| compound | system | functional | remark | result |
|---|---|---|---|---|
| Mo((CH₃)₃CN)2(N(CH₃)₂)2* → Mo(CH₃C(CH₂)(CH₃)N)((CH₃)₃CN)(N(CH₃)₂)2* + H* step on Mo(321) with a preadsorbed CH₃ layer of 5.4 nm⁻² | supercell area of 1.67 nm² | optB88-vdW//rev-vdW-DF2 | the same calculation in rev-vdW-DF2 missed its lab check on clean surfaces' barriers; the layer rearranges into a higher form than its reference, and a lower one may exist; the search may have missed a lower arrangement of the layer | apparent activation barrier, referenced to the gas-phase reactant -1.16 eV; change in apparent activation energy relative to the clean surface, both measured from the gas phase 2.89 eV |
| the reaction Ir(C2H4)2(acac)* → Ir(C2H4)(acac)* + C2H4* on Ir(211) precovered with 7.7 NH per nm² | 1.82 nm² cell, acac: acetylacetonate | r2SCAN+rVV10//rev-vdW-DF2 | the same calculation in rev-vdW-DF2 missed its lab check on clean surfaces' barriers; the barrier may be far too high, as the path may not begin at the reactant's lowest pose; any barrier to entering the layer is left out | apparent activation barrier, referenced to the gas-phase reactant -0.99 eV |
| reaction Ru(CH3)Cp(CO)2* → Ru(CH3)(CO)2* + (Cp)* on Ru(0001) precovered with 6.3 CH3 per nm² | supercell area of 1.59 nm² | RPBE//rev-vdW-DF2 | the layer rearranges into a higher form than its reference, and a lower one may exist; the search may have missed a lower arrangement of the layer; a lower path may have been missed; only an estimate, as no saddle converged | apparent activation barrier, referenced to the gas-phase reactant 3.61 eV |
| surface reaction Rh(CH₂CHCH₂)(CO)₂(ads) → Rh(CH₂CHCH₂)(CO)(ads) + CO(ads) on Rh(211) at an initial CO coverage of 7.5 nm⁻² | supercell area of 1.07 nm² | optB88-vdW//rev-vdW-DF2 | the same calculation in rev-vdW-DF2 missed its lab check on clean surfaces' barriers | apparent activation barrier, referenced to the gas-phase reactant -1.80 eV |